Relaxed structures from a DFT study of these cases, among others:
- a bilayer of HfSSe (S-Hf-Se from the bottom) on SnS2 in AbC AbC stacking; sites lettered from the bottom, anions in capitals, strained to a common lattice
- a bilayer of HfSSe (S-Hf-Se from the bottom) on SnS2 in AbC BcA stacking; sites lettered from the bottom, anions in capitals, strained to a common lattice
- a bilayer of HfSSe (S-Hf-Se from the bottom) on SnS2 midway between AbC AbC and AbC BcA stacking; sites lettered from the bottom, anions in capitals, strained to a common lattice
- a bilayer of HfSSe (S-Hf-Se from the bottom) on SnS2 in AbC CaB stacking; sites lettered from the bottom, anions in capitals, strained to a common lattice
- a bilayer of HfSSe (S-Hf-Se from the bottom) on SnS2 sliding from AbC AbC to AbC BcA stacking; sites lettered from the bottom, anions in capitals, strained to a common lattice
- a bilayer of HfSSe (S-Hf-Se from the bottom) on SnS2 with its upper layer shifted 1/6 of the cell's long diagonal from AbC CaB stacking; sites lettered from the bottom, anions in capitals, strained to a common lattice
- a bilayer of HfSSe (S-Hf-Se from the bottom) on SnS2 with its upper layer shifted 5/12 of the cell's long diagonal from AbC CaB stacking; sites lettered from the bottom, anions in capitals, strained to a common lattice
- a bilayer of HfSSe (S-Hf-Se from the bottom) on SnS2 with its upper layer shifted 7/12 of the cell's long diagonal from AbC CaB stacking; sites lettered from the bottom, anions in capitals, strained to a common lattice

They can include metastable forms, forms that only their symmetry keeps from distorting, and reference structures, such as a clean host or a free molecule. Many lattices were held, and may come from another functional.

A free-standing sheet (1 Hf, 3 S, 1 Se and 1 Sn atoms), relaxed in r2SCAN+rVV10:
6
Lattice="3.1791 -1.8354 0 3.1791 1.8354 0 0 0 24" pbc="T T F"
S 0 0 7.194
Sn 2.119 0 8.656
S 4.239 0 10.119
S 4.239 0 13.798
Hf 0 0 15.192
Se 2.119 0 16.805

A free-standing sheet (1 Hf, 3 S, 1 Se and 1 Sn atoms), relaxed in r2SCAN+rVV10 with the layers' lateral shift held:
6
Lattice="3.1791 -1.8354 0 3.1791 1.8354 0 0 0 24" pbc="T T F"
S 0.006 0 7.331
Sn 2.122 0 8.793
S 4.23 0 10.256
S 5.302 0 13.661
Hf 1.058 0 15.055
Se 3.178 0 16.669

A free-standing sheet (1 Hf, 3 S, 1 Se and 1 Sn atoms), relaxed in r2SCAN+rVV10:
6
Lattice="3.1791 -1.8354 0 3.1791 1.8354 0 0 0 24" pbc="T T F"
S 0 0 7.513
Sn 2.119 0 8.976
S 4.239 0 10.438
S 0 0 13.478
Hf 2.119 0 14.873
Se 4.239 0 16.487

A free-standing sheet (1 Hf, 3 S, 1 Se and 1 Sn atoms), relaxed in r2SCAN+rVV10 with the layers' lateral shift held:
6
Lattice="3.1791 -1.8354 0 3.1791 1.8354 0 0 0 24" pbc="T T F"
S 6.354 0 7.481
Sn 2.117 0 8.944
S 4.245 0 10.406
S 0.528 0 13.511
Hf 2.65 0 14.905
Se 4.77 0 16.519

A free-standing sheet (1 Hf, 3 S, 1 Se and 1 Sn atoms), relaxed in r2SCAN+rVV10 with the layers' lateral shift held:
6
Lattice="3.1791 -1.8354 0 3.1791 1.8354 0 0 0 24" pbc="T T F"
S 6.355 0 7.443
Sn 2.118 0 8.905
S 4.243 0 10.368
S 1.059 0 13.549
Hf 3.179 0 14.943
Se 5.299 0 16.557

A free-standing sheet (1 Hf, 3 S, 1 Se and 1 Sn atoms), relaxed in r2SCAN+rVV10 with the layers' lateral shift held:
6
Lattice="3.1791 -1.8354 0 3.1791 1.8354 0 0 0 24" pbc="T T F"
S 0 0 7.45
Sn 2.119 0 8.912
S 4.239 0 10.375
S 1.59 0 13.542
Hf 3.708 0 14.936
Se 5.828 0 16.55

A free-standing sheet (1 Hf, 3 S, 1 Se and 1 Sn atoms), relaxed in r2SCAN+rVV10:
6
Lattice="3.1791 -1.8354 0 3.1791 1.8354 0 0 0 24" pbc="T T F"
S 0 0 7.471
Sn 2.119 0 8.933
S 4.239 0 10.396
S 2.119 0 13.521
Hf 4.239 0 14.915
Se 0 0 16.528

A free-standing sheet (1 Hf, 3 S, 1 Se and 1 Sn atoms), relaxed in r2SCAN+rVV10 with the layers' lateral shift held:
6
Lattice="3.1791 -1.8354 0 3.1791 1.8354 0 0 0 24" pbc="T T F"
S 6.355 0 7.32
Sn 2.117 0 8.782
S 4.245 0 10.245
S 3.176 0 13.672
Hf 5.3 0 15.066
Se 1.061 0 16.679

A free-standing sheet (1 Hf, 3 S, 1 Se and 1 Sn atoms), relaxed in rev-vdW-DF2:
6
Lattice="3.183 -1.8377 0 3.183 1.8377 0 0 0 24" pbc="T T F"
S 0 0 7.211
Sn 2.122 0 8.698
S 4.244 0 10.187
S 4.244 0 13.756
Hf 0 0 15.155
Se 2.122 0 16.787

A free-standing sheet (1 Hf, 3 S, 1 Se and 1 Sn atoms), relaxed in rev-vdW-DF2 with the layers' lateral shift held:
6
Lattice="3.183 -1.8377 0 3.183 1.8377 0 0 0 24" pbc="T T F"
S 0.007 0 7.336
Sn 2.126 0 8.823
S 4.234 0 10.312
S 5.308 0 13.63
Hf 1.059 0 15.03
Se 3.181 0 16.663

A free-standing sheet (1 Hf, 3 S, 1 Se and 1 Sn atoms), relaxed in rev-vdW-DF2:
6
Lattice="3.183 -1.8377 0 3.183 1.8377 0 0 0 24" pbc="T T F"
S 0 0 7.525
Sn 2.122 0 9.012
S 4.244 0 10.5
S 0 0 13.44
Hf 2.122 0 14.842
Se 4.244 0 16.474

A free-standing sheet (1 Hf, 3 S, 1 Se and 1 Sn atoms), relaxed in rev-vdW-DF2 with the layers' lateral shift held:
6
Lattice="3.183 -1.8377 0 3.183 1.8377 0 0 0 24" pbc="T T F"
S 6.361 0 7.487
Sn 2.12 0 8.974
S 4.252 0 10.463
S 0.529 0 13.478
Hf 2.653 0 14.88
Se 4.776 0 16.512

A free-standing sheet (1 Hf, 3 S, 1 Se and 1 Sn atoms), relaxed in rev-vdW-DF2 with the layers' lateral shift held:
6
Lattice="3.183 -1.8377 0 3.183 1.8377 0 0 0 24" pbc="T T F"
S 6.362 0 7.449
Sn 2.12 0 8.936
S 4.25 0 10.425
S 1.06 0 13.517
Hf 3.183 0 14.918
Se 5.306 0 16.55

A free-standing sheet (1 Hf, 3 S, 1 Se and 1 Sn atoms), relaxed in rev-vdW-DF2 with the layers' lateral shift held:
6
Lattice="3.183 -1.8377 0 3.183 1.8377 0 0 0 24" pbc="T T F"
S 6.365 0 7.452
Sn 2.122 0 8.938
S 4.245 0 10.427
S 1.592 0 13.515
Hf 3.713 0 14.915
Se 5.835 0 16.547

A free-standing sheet (1 Hf, 3 S, 1 Se and 1 Sn atoms), relaxed in rev-vdW-DF2:
6
Lattice="3.183 -1.8377 0 3.183 1.8377 0 0 0 24" pbc="T T F"
S 0 0 7.472
Sn 2.122 0 8.958
S 4.244 0 10.447
S 2.122 0 13.495
Hf 4.244 0 14.896
Se 0 0 16.528

A free-standing sheet (1 Hf, 3 S, 1 Se and 1 Sn atoms), relaxed in rev-vdW-DF2 with the layers' lateral shift held:
6
Lattice="3.183 -1.8377 0 3.183 1.8377 0 0 0 24" pbc="T T F"
S 6.362 0 7.324
Sn 2.12 0 8.811
S 4.25 0 10.3
S 3.18 0 13.643
Hf 5.306 0 15.043
Se 1.062 0 16.675

A free-standing sheet (1 Hf, 3 S, 1 Se and 1 Sn atoms), relaxed in optB86b-vdW:
6
Lattice="3.1778 -1.8347 0 3.1778 1.8347 0 0 0 24" pbc="T T F"
S 0 0 7.208
Sn 2.119 0 8.695
S 4.237 0 10.185
S 4.237 0 13.754
Hf 0 0 15.157
Se 2.119 0 16.791

A free-standing sheet (1 Hf, 3 S, 1 Se and 1 Sn atoms), relaxed in optB86b-vdW with the layers' lateral shift held:
6
Lattice="3.1778 -1.8347 0 3.1778 1.8347 0 0 0 24" pbc="T T F"
S 0.007 0 7.332
Sn 2.122 0 8.82
S 4.227 0 10.309
S 5.3 0 13.63
Hf 1.058 0 15.033
Se 3.176 0 16.667

A free-standing sheet (1 Hf, 3 S, 1 Se and 1 Sn atoms), relaxed in optB86b-vdW:
6
Lattice="3.1778 -1.8347 0 3.1778 1.8347 0 0 0 24" pbc="T T F"
S 0 0 7.517
Sn 2.119 0 9.005
S 4.237 0 10.493
S 0 0 13.444
Hf 2.119 0 14.848
Se 4.237 0 16.483

A free-standing sheet (1 Hf, 3 S, 1 Se and 1 Sn atoms), relaxed in optB86b-vdW with the layers' lateral shift held:
6
Lattice="3.1778 -1.8347 0 3.1778 1.8347 0 0 0 24" pbc="T T F"
S 6.35 0 7.481
Sn 2.116 0 8.969
S 4.245 0 10.458
S 0.528 0 13.48
Hf 2.649 0 14.884
Se 4.768 0 16.519

A free-standing sheet (1 Hf, 3 S, 1 Se and 1 Sn atoms), relaxed in optB86b-vdW with the layers' lateral shift held:
6
Lattice="3.1778 -1.8347 0 3.1778 1.8347 0 0 0 24" pbc="T T F"
S 6.352 0 7.442
Sn 2.117 0 8.929
S 4.243 0 10.419
S 1.059 0 13.52
Hf 3.178 0 14.923
Se 5.297 0 16.557

A free-standing sheet (1 Hf, 3 S, 1 Se and 1 Sn atoms), relaxed in optB86b-vdW with the layers' lateral shift held:
6
Lattice="3.1778 -1.8347 0 3.1778 1.8347 0 0 0 24" pbc="T T F"
S 6.355 0 7.445
Sn 2.118 0 8.932
S 4.238 0 10.421
S 1.59 0 13.517
Hf 3.707 0 14.92
Se 5.826 0 16.554

A free-standing sheet (1 Hf, 3 S, 1 Se and 1 Sn atoms), relaxed in optB86b-vdW:
6
Lattice="3.1778 -1.8347 0 3.1778 1.8347 0 0 0 24" pbc="T T F"
S 0 0 7.464
Sn 2.119 0 8.951
S 4.237 0 10.44
S 2.119 0 13.498
Hf 4.237 0 14.902
Se 0 0 16.535

A free-standing sheet (1 Hf, 3 S, 1 Se and 1 Sn atoms), relaxed in optB86b-vdW with the layers' lateral shift held:
6
Lattice="3.1778 -1.8347 0 3.1778 1.8347 0 0 0 24" pbc="T T F"
S 6.352 0 7.32
Sn 2.116 0 8.807
S 4.244 0 10.297
S 3.175 0 13.642
Hf 5.298 0 15.045
Se 1.061 0 16.679

A free-standing sheet (1 Hf, 3 S, 1 Se and 1 Sn atoms), relaxed in LDA:
6
Lattice="3.134 -1.8094 0 3.134 1.8094 0 0 0 24" pbc="T T F"
S 0 0 7.282
Sn 2.089 0 8.754
S 4.179 0 10.227
S 4.179 0 13.71
Hf 0 0 15.099
Se 2.089 0 16.716

A free-standing sheet (1 Hf, 3 S, 1 Se and 1 Sn atoms), relaxed in LDA with the layers' lateral shift held:
6
Lattice="3.134 -1.8094 0 3.134 1.8094 0 0 0 24" pbc="T T F"
S 0.006 0 7.421
Sn 2.092 0 8.892
S 4.17 0 10.367
S 5.226 0 13.57
Hf 1.043 0 14.96
Se 3.133 0 16.577

A free-standing sheet (1 Hf, 3 S, 1 Se and 1 Sn atoms), relaxed in LDA:
6
Lattice="3.134 -1.8094 0 3.134 1.8094 0 0 0 24" pbc="T T F"
S 0 0 7.624
Sn 2.089 0 9.095
S 4.179 0 10.569
S 0 0 13.365
Hf 2.089 0 14.759
Se 4.179 0 16.376

A free-standing sheet (1 Hf, 3 S, 1 Se and 1 Sn atoms), relaxed in LDA with the layers' lateral shift held:
6
Lattice="3.134 -1.8094 0 3.134 1.8094 0 0 0 24" pbc="T T F"
S 6.262 0 7.586
Sn 2.087 0 9.057
S 4.187 0 10.532
S 0.521 0 13.403
Hf 2.612 0 14.796
Se 4.702 0 16.413

A free-standing sheet (1 Hf, 3 S, 1 Se and 1 Sn atoms), relaxed in LDA with the layers' lateral shift held:
6
Lattice="3.134 -1.8094 0 3.134 1.8094 0 0 0 24" pbc="T T F"
S 6.263 0 7.538
Sn 2.087 0 9.008
S 4.185 0 10.483
S 1.044 0 13.453
Hf 3.134 0 14.845
Se 5.224 0 16.461

A free-standing sheet (1 Hf, 3 S, 1 Se and 1 Sn atoms), relaxed in LDA with the layers' lateral shift held:
6
Lattice="3.134 -1.8094 0 3.134 1.8094 0 0 0 24" pbc="T T F"
S 6.266 0 7.536
Sn 2.089 0 9.007
S 4.18 0 10.481
S 1.567 0 13.455
Hf 3.656 0 14.846
Se 5.746 0 16.462

A free-standing sheet (1 Hf, 3 S, 1 Se and 1 Sn atoms), relaxed in LDA:
6
Lattice="3.134 -1.8094 0 3.134 1.8094 0 0 0 24" pbc="T T F"
S 0 0 7.555
Sn 2.089 0 9.025
S 4.179 0 10.5
S 2.089 0 13.436
Hf 4.179 0 14.828
Se 0 0 16.444

A free-standing sheet (1 Hf, 3 S, 1 Se and 1 Sn atoms), relaxed in LDA with the layers' lateral shift held:
6
Lattice="3.134 -1.8094 0 3.134 1.8094 0 0 0 24" pbc="T T F"
S 6.265 0 7.401
Sn 2.088 0 8.872
S 4.183 0 10.346
S 3.133 0 13.591
Hf 5.224 0 14.981
Se 1.046 0 16.598

A free-standing sheet (1 Hf, 3 S, 1 Se and 1 Sn atoms), relaxed in r2SCAN+rVV10 with the layers' lateral shift held:
6
Lattice="3.1791 -1.8354 0 3.1791 1.8354 0 0 0 24" pbc="T T F"
S 3.177 1.83 7.397
Sn 2.118 -0.002 8.859
S 4.242 0.008 10.322
S 1.059 0.455 13.596
Hf 3.179 0.46 14.989
Se 5.299 0.461 16.603
